Calculated properties

* C7H8Cl2O4 (space group C2, monoclinic): HSE06+D3 me* 4.76 m0
* In3Al3As2Sb4 (space group P3m1, trigonal): N12-SX me* 0.07 m0
* Sb4Se2S3 (space group C2/c, monoclinic): rev-vdW-DF2 (remark: doubtful: two programs disagree under rev-vdW-DF2) me* 0.62 m0
* CsKS (space group Pnma, orthorhombic), same cell size and shape as RbKS: SCAN me* 0.31 m0